First-principles data

At the r2SCAN+rVV10 level, Sr2GdTaO6 (strontium gadolinium tantalate) (P2_1/c) shows a particle elongation (Gibbs–Wulff construction) of 1.01, an equilibrium morphology flatness of 1.02, a percentage area of the main crystallographic form in the equilibrium habit of 24 %, a weighted surface energy γ̄ (Wulff shape) of 1.36 J/m2, a nanoparticle formation energy (size 5 nm) of -3.331 eV per atom and a sphericity of the Wulff shape of 0.94.
At the r2SCAN+rVV10 level, CuV3O8 (P-1) (remark: with most of the surface rearranged) shows a particle elongation (Gibbs–Wulff construction) of 1.17, an equilibrium morphology flatness of 1.68, a percentage area of the main crystallographic form in the equilibrium habit of 44 %, a weighted surface energy γ̄ (Wulff shape) of 0.41 J/m2, a nanoparticle formation energy (size 5 nm) of -2.207 eV per atom and a sphericity of the Wulff shape of 0.81.
At the DFT-r2SCAN level, KMn5Ge3 (Cmcm) shows a particle elongation (Gibbs–Wulff construction) of 1.04, an equilibrium morphology flatness of 1.15, a percentage area of the main crystallographic form in the equilibrium habit of 34 %, a weighted surface energy γ̄ (Wulff shape) of 0.98 J/m2, a nanoparticle formation energy (size 5 nm) of -0.015 eV per atom and a sphericity of the Wulff shape of 0.93.
According to DFT-r2SCAN, Ti8IrPt7Ge8 (Imm2) has a particle elongation (Gibbs–Wulff construction) of 1.04, an equilibrium morphology flatness of 1.02, a percentage area of the main crystallographic form in the equilibrium habit of 23 %, a weighted surface energy γ̄ (Wulff shape) of 1.71 J/m2, a nanoparticle formation energy (size 5 nm) of -0.566 eV per atom and a sphericity of the Wulff shape of 0.96.
At the r2SCAN+rVV10 level, La2YMgO5Cl (Pcca) shows a particle elongation (Gibbs–Wulff construction) of 1, an equilibrium morphology flatness of 3.2, a percentage area of the main crystallographic form in the equilibrium habit of 61 %, a weighted surface energy γ̄ (Wulff shape) of 0.65 J/m2, a nanoparticle formation energy (size 5 nm) of -3.370 eV per atom and a sphericity of the Wulff shape of 0.73.
In the lab, Ag (Fm-3m) shows a mean surface energy of 1.14 J/m² (crystal-vapour). At the r2SCAN+rVV10 level, 4H hexagonal silver shows a particle elongation (Gibbs–Wulff construction) of 1, an equilibrium morphology flatness of 1, a percentage area of the main crystallographic form in the equilibrium habit of 42 %, a weighted surface energy γ̄ (Wulff shape) of 1.25 J/m2, a nanoparticle formation energy (size 5 nm) of 0.170 eV per atom and a sphericity of the Wulff shape of 0.95.
At the DFT-r2SCAN level, post-perovskite calcium iridate shows a particle elongation (Gibbs–Wulff construction) of 1.12, an equilibrium morphology flatness of 1.1, a weighted surface energy γ̄ (Wulff shape) of 1.38 J/m2 and a nanoparticle formation energy (size 5 nm) of -1.767 eV per atom.
At the DFT-r2SCAN level, TiVC2 (P6_3/mmc) shows a particle elongation (Gibbs–Wulff construction) of 1.32, an equilibrium morphology flatness of 1, a weighted surface energy γ̄ (Wulff shape) of 2.36 J/m2 and a nanoparticle formation energy (size 5 nm) of -0.526 eV per atom.
According to r2SCAN+rVV10, Pb3SnTe4 (P4/mmm) has a particle elongation (Gibbs–Wulff construction) of 1.1, an equilibrium morphology flatness of 1, a percentage area of the main crystallographic form in the equilibrium habit of 49 %, a weighted surface energy γ̄ (Wulff shape) of 0.35 J/m2, a nanoparticle formation energy (size 5 nm) of -0.334 eV per atom and a sphericity of the Wulff shape of 0.88.
At the DFT-r2SCAN level, KZr30Ge6Si2N10Te4 (Amm2) shows a particle elongation (Gibbs–Wulff construction) of 1.05, an equilibrium morphology flatness of 13.80, a percentage area of the main crystallographic form in the equilibrium habit of 89 %, a weighted surface energy γ̄ (Wulff shape) of 0.30 J/m2 and a sphericity of the Wulff shape of 0.36.
At the DFT-r2SCAN level, Y2CoIn (P4/mmm) shows a particle elongation (Gibbs–Wulff construction) of 1, an equilibrium morphology flatness of 1, a percentage area of the main crystallographic form in the equilibrium habit of 45 %, a weighted surface energy γ̄ (Wulff shape) of 1.23 J/m2, a nanoparticle formation energy (size 5 nm) of -0.155 eV per atom and a sphericity of the Wulff shape of 0.95.
According to DFT-r2SCAN, Pd5Si2 (C2/c) has a particle elongation (Gibbs–Wulff construction) of 1.08, an equilibrium morphology flatness of 1.02, a percentage area of the main crystallographic form in the equilibrium habit of 17 %, a weighted surface energy γ̄ (Wulff shape) of 1.46 J/m2, a nanoparticle formation energy (size 5 nm) of -0.433 eV per atom and a sphericity of the Wulff shape of 0.96.
According to DFT-r2SCAN, MgZr2N3 (Pnma) has a particle elongation (Gibbs–Wulff construction) of 1.01, an equilibrium morphology flatness of 1.02, a weighted surface energy γ̄ (Wulff shape) of 1.44 J/m2, a nanoparticle formation energy (size 5 nm) of -1.587 eV per atom and a sphericity of the Wulff shape of 0.82.
At the DFT-r2SCAN level, Hf10RuSb5 (I422) shows a particle elongation (Gibbs–Wulff construction) of 1, an equilibrium morphology flatness of 1.02, a percentage area of the main crystallographic form in the equilibrium habit of 26 %, a weighted surface energy γ̄ (Wulff shape) of 1.53 J/m2, a nanoparticle formation energy (size 5 nm) of -0.313 eV per atom and a sphericity of the Wulff shape of 0.97.
At the DFT-r2SCAN level, Hf11Sn2N10 (P6_3/mmc) shows a particle elongation (Gibbs–Wulff construction) of 1, an equilibrium morphology flatness of 4.28, a percentage area of the main crystallographic form in the equilibrium habit of 70 %, a weighted surface energy γ̄ (Wulff shape) of 0.81 J/m2, a nanoparticle formation energy (size 5 nm) of -1.545 eV per atom and a sphericity of the Wulff shape of 0.63.
At the DFT-r2SCAN level, RbHf5N6 (P-3m1) shows a particle elongation (Gibbs–Wulff construction) of 1, an equilibrium morphology flatness of 4.82, a percentage area of the main crystallographic form in the equilibrium habit of 73 %, a weighted surface energy γ̄ (Wulff shape) of 0.78 J/m2, a nanoparticle formation energy (size 5 nm) of -1.587 eV per atom and a sphericity of the Wulff shape of 0.61.
According to DFT-r2SCAN, Ti2V5W5Cd6 (Pmm2) has a particle elongation (Gibbs–Wulff construction) of 1.03, an equilibrium morphology flatness of 2.73, a percentage area of the main crystallographic form in the equilibrium habit of 58 %, a weighted surface energy γ̄ (Wulff shape) of 1.22 J/m2, a nanoparticle formation energy (size 5 nm) of 0.173 eV per atom and a sphericity of the Wulff shape of 0.76.
At the DFT-r2SCAN level, U3Ir3Sb4 (I-43d) shows a particle elongation (Gibbs–Wulff construction) of 1, an equilibrium morphology flatness of 1, a weighted surface energy γ̄ (Wulff shape) of 1.06 J/m2, a nanoparticle formation energy (size 5 nm) of -0.490 eV per atom, a sphericity of the Wulff shape of 0.96 and a relative area of the {100} form in the equilibrium morphology of 4 %.
According to DFT-r2SCAN, Sc2SbSe (P6_3/mmc) has a particle elongation (Gibbs–Wulff construction) of 1.28, an equilibrium morphology flatness of 1, a percentage area of the main crystallographic form in the equilibrium habit of 50 %, a weighted surface energy γ̄ (Wulff shape) of 0.83 J/m2, a nanoparticle formation energy (size 5 nm) of -1.323 eV per atom and a sphericity of the Wulff shape of 0.93.
According to r2SCAN+rVV10, BaLa2ZnSe5 (P21/c) has a particle elongation (Gibbs–Wulff construction) of 1.01, an equilibrium morphology flatness of 1.05, a percentage area of the main crystallographic form in the equilibrium habit of 17 %, a weighted surface energy γ̄ (Wulff shape) of 0.61 J/m2, a nanoparticle formation energy (size 5 nm) of -1.835 eV per atom and a sphericity of the Wulff shape of 0.94.
At the DFT-r2SCAN level, Sc13Ge16 (Cmmm) shows a particle elongation (Gibbs–Wulff construction) of 1.06 and a percentage area of the main crystallographic form in the equilibrium habit of 94 %.
According to DFT-r2SCAN, LiNb2O5 (Cmcm) has a particle elongation (Gibbs–Wulff construction) of 1.07, an equilibrium morphology flatness of 1.04, a percentage area of the main crystallographic form in the equilibrium habit of 23 %, a weighted surface energy γ̄ (Wulff shape) of 0.90 J/m2, a nanoparticle formation energy (size 5 nm) of -2.662 eV per atom and a sphericity of the Wulff shape of 0.95.
According to DFT-r2SCAN, Fe5Pd7 (C2/m) has a particle elongation (Gibbs–Wulff construction) of 1.04, an equilibrium morphology flatness of 1.04, a percentage area of the main crystallographic form in the equilibrium habit of 32 %, a weighted surface energy γ̄ (Wulff shape) of 1.68 J/m2, a nanoparticle formation energy (size 5 nm) of 0.081 eV per atom and a sphericity of the Wulff shape of 0.93.
At the r2SCAN+rVV10 level, monoclinic barium bismuthate (C2/m) shows a particle elongation (Gibbs–Wulff construction) of 1.06, an equilibrium morphology flatness of 1.05, a percentage area of the main crystallographic form in the equilibrium habit of 15 %, a weighted surface energy γ̄ (Wulff shape) of 0.83 J/m2, a nanoparticle formation energy (size 5 nm) of -1.965 eV per atom and a sphericity of the Wulff shape of 0.95.